Calculated properties

[r2SCAN meta-GGA] α-Ta3P: elastic constant C11 = 308 GPa, elastic constant C12 = 191 GPa, elastic constant C13 = 177 GPa, elastic constant C33 = 382 GPa, elastic constant C44 = 101 GPa, elastic constant C66 = 153 GPa
[r2SCAN+rVV10] C20H20N4O18Tb2 (space group P-1, No. 2): elastic constant C11 = 52.2 GPa, elastic constant C12 = 21.4 GPa, elastic constant C13 = 22.7 GPa, elastic constant C22 = 58.6 GPa, elastic constant C23 = 7.9 GPa, elastic constant C33 = 75.0 GPa